First-principles data

compound  space group  case  method  remark  result  observed
copper aluminum disulfide (CuAlS$_2$)  #194  -  PBEsol  -  computed band gap 1.29 eV  CuAlS2 (chalcopyrite, I-42d): band gap = 3.35 eV
Ni$_2$PtFe  #51  +2.4% uniaxial strain along [100], other dimensions held  RPBE  -  net magnetic moment 1.21 μB per atom  -
body-centered cubic titanium  -  -  optB88-vdW  doubtful: the cell is unstable against strain in DFT  elastic constant C11 98.19 GPa; elastic constant C12 114.9 GPa; elastic constant C44 33.63 GPa  -
AlGa$_5$As$_6$  #8  -  MACE-MPA-0+D3(BJ) (machine-learned potential)  -  formation energy -0.34 eV per atom  -
Nb$_2$Se$_5$  #139  at 2 GPa  AM05  -  density of states within about 0.2 eV of the Fermi level 0.493 states/eV per atom  -
Zn$_5$CaO$_6$  #146  -  rigid-ion Morse (force field)  -  volume 12.4 Å³ per atom  -
CdCu$_2$SiO$_4$  #164  -  PBE  -  density 5.547 g/cm³; mean distance to the nearest neighbour 1.913 Å; lattice constant a 3.095 Å; lattice constant c 11.97 Å; mean distance from the Cd site to its 6 nearest neighbours 2.250 Å  -
Hf$_2$FeKO$_6$  #38  -  PBEsol  not the ground state; doubtful  hole mass (harmonic mean over directions) 1.939 m_e  -
InAlSb2  Pmn21  +0.75% biaxial strain in the (100) plane  PBEsol  without LO-TO splitting  highest zone-center phonon frequency 299 cm⁻¹  -
GaIn$_5$Sb$_6$  #6  -  PET-OMat-S (machine-learned potential)  -  lowest optical phonon at the zone centre (negative if imaginary) 25.37 cm⁻¹  -
HZO (HfZrO$_4$)  #11  +2% biaxial strain in the (001) plane, other dimensions held  PBE  -  hole mass (harmonic mean over directions) 1.237 m_e  -
HfWO5  Pmn21  +1% biaxial strain in the (010) plane  PBEsol  -  computed band gap 0.61 eV  -
ZrTa  Cmmm  -  MACE-MPA-0 (machine-learned potential)  doubtful: it relaxed to a cell whose proportions differ from the given one's by over 8%  bulk modulus 130 GPa  -
Al4TeSeS2  P3m1  -  rVV10  -  mean electron effective mass 0.62 electron masses  -
21R-silicon carbide  -  +1.5% uniaxial strain along [0001], other dimensions held  SevenNet-0 (machine-learned potential)  -  energy relative to the unstrained cell 3.046 meV/atom; uniaxial stress, positive in tension 6.135 GPa  -
Pb2SO5  C2/m  -  r²SCAN  -  mean distance from the S site to its 4 nearest neighbours 1.486 Å  -
Sc2GeSiO7  Cm  -  MACE-MPA-0 (machine-learned potential)  -  volume 12.3 Å³ per atom  -
VHfO$_4$  #65  +1.6% uniaxial strain along [100]  r2SCAN+rVV10  -  largest spin moment on one atom 1.015 μB  -
LaCrO3  R-3c  -0.75% uniaxial strain along [0001]  PBEsol  -  net magnetic moment 0.00 μB per atom  -
Ga$_3$P$_2$As  #44  +1.2% uniaxial strain along [001]  PBE  -  volume 21.9 Å³ per atom  -
CuLi$_3$O$_3$  #136  -  HSE06  -  computed smallest direct gap 2.895 eV  -
AlFe$_2$Mn  #139  -  PBEsol  -  volume 10.9 Å³ per atom  -
Hf4SO7  P1  +2% uniaxial strain along [010], other dimensions held  LDA  -  energy relative to the unstrained cell 3.905 meV/atom; uniaxial stress, positive in tension 5.839 GPa  -
SnAuLu  #186  at 4.5 GPa  WC  -  computed band gap 0.00 eV  -